{"formula": "TiW", "sg": "Cmmm", "case": "(010) biaxial strain, ε∥ = +1.6%, ε⊥ = 0", "xc": "EAM (force field)", "strain energy [meV/atom]": 11.54, "average in-plane stress (tensile positive) [GPa]": 6.667}
{"formula": "LaBiFe2O6", "sg": "R3", "case": "+1.6% biaxial strain in the (0001) plane", "xc": "PET-OMat-S (machine-learned potential)", "strain energy [meV/atom]": 6.217, "average in-plane stress (tensile positive) [GPa]": 4.839}
{"formula": "Ta4NiAl11", "sg": "C222", "case": "+2% biaxial strain in the (001) plane, other dimensions held", "xc": "SevenNet-0 (machine-learned potential)", "strain energy [meV/atom]": 11.46, "average in-plane stress (tensile positive) [GPa]": 5.567}
{"formula": "Ir2PtPdSi4", "sg": "Pm", "case": "-3.6% biaxial strain in the (001) plane", "xc": "PET-MAD-S 1.6 (machine-learned potential)", "strain energy [meV/atom]": 42.73, "average in-plane stress (tensile positive) [GPa]": -13.79}
{"formula": "aluminum nitride (AlN)", "sg": "F-43m", "case": "-0.8% (110) biaxial strain", "xc": "MEAM (force field)", "strain energy [meV/atom]": 1.383, "average in-plane stress (tensile positive) [GPa]": -2.625}
{"formula": "ordered Sn0.5Ge0.25Si0.25", "sg": "C2/m", "case": "+3% (100) biaxial strain", "xc": "GFN1-xTB (tight binding)", "strain energy [meV/atom]": 18.01, "average in-plane stress (tensile positive) [GPa]": 3.495}
{"formula": "CsGeI3", "sg": "R3m", "case": "-1% biaxial strain in the (11-20) plane", "xc": "MACE-MPA-0 (machine-learned potential)", "strain energy [meV/atom]": 0.603, "average in-plane stress (tensile positive) [GPa]": -0.211}
{"formula": "L12 Ni3Fe", "case": "+0.5% uniaxial strain parallel to [001]", "xc": "MACE-MPA-0 (machine-learned potential)", "strain energy [meV/atom]": 0.166, "uniaxial stress σ (positive in tension) [GPa]": 0.957}
{"formula": "Mo3Mn3Pt2", "sg": "P-6m2", "case": "+1.6% uniaxial strain parallel to [1-100]", "xc": "PET-MAD-S 1.6 (machine-learned potential)", "strain energy [meV/atom]": 2.208, "uniaxial stress σ (positive in tension) [GPa]": 3.210}
{"formula": "Sc2Se2Te", "case": "atomically thin sheet, under an in-plane biaxial strain of +1.2%", "xc": "MACE-MPA-0+D3(BJ) (machine-learned potential)", "strain energy [meV/atom]": 2.376, "average in-plane stress σ2D (+ tensile, − compressive) [N/m]": 1.157}
{"formula": "β-gallium nitride", "case": "-2.4% (001) biaxial strain", "xc": "DFT-PBEsol", "strain energy [meV/atom]": 11.33, "average in-plane stress (tensile positive) [GPa]": -6.768}
{"formula": "Ti2NbVO8", "sg": "Immm", "case": "-2.4% (010) biaxial strain", "xc": "PET-OMat-S (machine-learned potential)", "strain energy [meV/atom]": 22.59, "average in-plane stress (tensile positive) [GPa]": -14.41}